Simulation summary

| Crystal | Space group | System | Functional | Remark | Result |
|---|---|---|---|---|---|
| bare Mo(110) | - | Si atom (in BrSi; bonded to Br, and to 4 Mo of the surface) of reacted SiBr4 (split into BrSi (on Mo) and 3 × Br (on Mo)), coverage 0.89 per nm² | r2SCAN+rVV10 | other products may be lower | bond length Si-Br 2.23 Å; shortest bond length Si-Mo (to the surface) 2.44 Å; longest bond length Si-Mo (to the surface) 2.78 Å; height above the adsorbate-free surface's top heavy atom 1.8 Å |
| SiO2 on 4H-SiC(11-20) | - | Si atom (bonded to 1 O at 1.82 Å and 3 C at 1.85 to 1.86 Å; 1.9 Å from the defect's centre; 2.3 Å into the 4H-SiC from the interface) at a C vacancy (charge 0; 2.2 Å into the 4H-SiC from the interface) in a stack | PBEsol ΔSCF on HSE06 geometries | atoms' shifts narrowly missed their lab check; one small model of the interface; atoms move off their sites; the frozen core made Si's shifts 12% too large in test molecules | core-level Si 2p binding-energy shift (relative to the same atom without the defect) 0.99 eV; initial-state part of the Si 2p shift (relative to the same atom without the defect) 0.92 eV; final-state (screening) part of the Si 2p shift (relative to the same atom without the defect) 0.07 eV |
| isolated Bi adatom on the clean (010) surface of NiSi (space group Pnma, shortest axis b) | - | - | RPBE | the same calculation in r2SCAN+rVV10 missed its lab check on barriers; probably depends on the cell's size; the thin slab distorts; the surface is metastable, as it has a lower form | hopping diffusion barrier in the easiest direction 0.416 eV |
| cluster of 5 tungsten atoms on the otherwise adsorbate-free (110) face of rutile TiO<sub>2</sub> | - | most stable flat-lying geometry | r2SCAN+rVV10 | depends on the slab's thickness; the flat form isn't level | shortest W-W distance within the cluster 2.39 Å; shortest distance to a surface O atom 1.98 Å; net Bader charge on the cluster 3.07 e; net Hirshfeld spin moment on the cluster 0.0 μB; adhesion energy against the free cluster frozen in this shape (positive if bound) 13.73 eV |
| α-Al<sub>2</sub>O<sub>3</sub> | - | C-C pair (C<sub>Al</sub>–C<sub>O</sub>), charge 0, C1 symmetry, local vibrational mode: the highest of 3, shared by the defect's C and C | DFT (r2SCAN) | its lab check passed, but had no case like this | isotope shift of the harmonic wavenumber (¹³C in place of ¹²C at both of the defect's C) -58.5 cm-1 |
| SiH(CH<sub>3</sub>)<sub>3</sub>* → SiH(CH<sub>3</sub>)<sub>2</sub>* + CH<sub>3</sub>* on iridium(111) with a preadsorbed acac layer of 3.1 acac per nm² | - | 1.61 nm² cell, acac: acetylacetonate | harmonic transition-state theory on optB88-vdW//rev-vdW-DF2 | the same calculation in rev-vdW-DF2 missed its lab check on clean surfaces' barriers; the layer has a lower arrangement that the search missed; the layer rearranges into a lower form than its reference; the search may have missed a lower arrangement of the layer; the barrier may be too low, as DFT didn't follow the whole path; may be too fast, as any rise to the separated fragments isn't counted | log10 of the forward rate constant in s⁻¹ (200 °C) -16.2; log10 of the forward rate constant in s⁻¹ (300 °C) -11.3; log10 of the forward rate constant in s⁻¹ (400 °C) -7.9; log10 of the reaction probability per collision from the gas (300 °C, if the layer doesn't block it) -23.3 |
| Cu(111) with no preadsorbed species | - | band of the bend of NH bonded to C and two Cu (the 3rd highest in wavenumber of 4 such; one mode per cell) at the reacting site after the step aniline → NHPh* + H* (aniline dissociates at a bond to H), 0.9 nm² per periodic cell | r2SCAN+rVV10 | not checked against measurements; the product may have lower forms | infrared intensity (per cell, field normal to the surface) 10 km/mol |
| hexagonal AlV<sub>2</sub>C | P6<sub>3</sub>/mmc | Re diffusion by exchange with a vacancy, substitutional on the Al site, paired with V_Al | PBEsol on r2SCAN geometries | the same calculation in r2SCAN missed its lab check | activation energy of diffusion at a fixed vacancy concentration 1.45 eV |
| BN | F-43m | C on N's site next to C on N's site, charge -1, spin 1/2, about C2v symmetry, nucleus: N with 4 B at 1.56 to 1.59 Å, 2.58 Å from the atom with the most spin, mean of 2 alike | hybrid DFT (HSE06) | - | isotropic ¹⁴N hyperfine coupling a 7.14 MHz; axial ¹⁴N hyperfine coupling b (A∥ = a + 2b) 2.15 MHz; quadrupole coupling eQVzz/h of ¹⁴N 0.19 MHz; field-gradient asymmetry η 0.27; net spin on the atom (in its Voronoi cell) 0.034 electrons; net s spin on the atom (in its PAW sphere) 0.003 electrons |
| 4H-SiC | - | Si-F pair (Si<sub>C</sub>–F<sub>i</sub>), 4H polytype, charge +1, on the C site with 4 Si at 1.89 Å, atom: Si with 1 F at 1.64 Å and 3 Si at 2.11 to 2.16 Å, part of the defect | HSE06 ΔSCF on r2SCAN geometries | such values missed their lab check; the frozen core may make Si's shifts 10 to 20% too large | core-level Si 2p binding-energy shift (relative to the mean over Si's sites in the perfect crystal) -0.97 eV |
| β-Si<sub>3</sub>N<sub>4</sub>(0001) surface with 6.0 NH<sub>2</sub>/nm² and 6.0 NH/nm² | - | reaction N-SiF3* + NH3 → N-SiF2(NH2)* + HF (co-reactant's ligand exchange; following N-H* + SiF4 → N-SiF3* + HF; the grafted Si is bonded to one NH of the surface), A<sub>cell</sub> = 1.50 nm² | transition-state theory on HSE06-D3(BJ)//r2SCAN+rVV10 with a CCSD(T) cluster correction | r2SCAN+rVV10 missed its lab check on barriers; the products lie above the transition state | log10 of the rate of crossing the barrier in s⁻¹ (from the gas at 1 Torr, per free site, 100 °C) -5.9; log10 of the rate of crossing the barrier in s⁻¹ (from the gas at 1 Torr, per free site, 200 °C) -4.4; log10 of the rate of crossing the barrier in s⁻¹ (from the gas at 1 Torr, per free site, 300 °C) -3.4; log10 of the rate of crossing the barrier in s⁻¹ (from the gas at 1 Torr, per free site, 400 °C) -2.7; log10 of the rate constant of crossing the barrier in s⁻¹ (from the adsorbed state, 100 °C) 1.1; log10 of the rate constant of crossing the barrier in s⁻¹ (from the adsorbed state, 200 °C) 3.6 |
| outward transport of sulfur atoms at the NbSi<sub>2</sub> (10-12) facet terminated by silicon | - | absorbed S (up to 2.15 Å deep) to adsorbed, each in its lowest-energy site, 1.0 atoms/nm² | rev-vdW-DF2 + harmonic transition-state theory | not checked against measurements; a host atom moved far off its site; metastable, as a structure with a displaced host atom lies over 1 eV lower; a lower route may have been missed; rough, as the saddle is mainly a motion of other atoms; the saddle leads to a state with a displaced host atom | log10 of the rate constant in s⁻¹ (200 °C) 10.5; log10 of the rate constant in s⁻¹ (300 °C) 10.9; log10 of the rate constant in s⁻¹ (400 °C) 11.2 |